At the r2SCAN+rVV10 level, amorphous SbTeS (atomic ratio Sb:Te:S = 7:43:50) (remark: a learned potential made the glass) shows a gravimetric density of 4.336 g/cm3, an elastic modulus of 17.7 GPa, a mean bond distance of 2.510 Å and a formation energy relative to the pure elements of 0.0819 eV atom⁻¹.

At the r2SCAN+rVV10 level, amorphous GeTeSeS (atomic ratio Ge:Te:Se:S = 18:32:18:32) (remark: a learned potential made the glass) shows a gravimetric density of 4.186 g/cm3, an elastic modulus of 17.0 GPa, a mean coordination number of 2.43, a mean bond distance of 2.425 Å and a formation energy relative to the pure elements of -0.0903 eV atom⁻¹.

According to r2SCAN with HSE06's shift, amorphous Zn23.7In13.2Si4.4Ga2.6O56.1 (remark: a learned potential made the glass) has an index of refraction at 633 nm of 1.981.

According to DFT-r2SCAN, amorphous TaNiNb (atomic ratio Ta:Ni:Nb = 56:26:18) (remark: a learned potential made the glass) has a gravimetric density of 13.49 g/cm3, a mean coordination number of 12.5, a mean bond distance of 2.867 Å and a formation energy relative to the pure elements of 0.0305 eV atom⁻¹.